Calculations on imiterite (Ag2HgS2) with strained cells' stresses (r2SCAN+rVV10) yield a longitudinal modulus, as AMSET was given it of 86 GPa.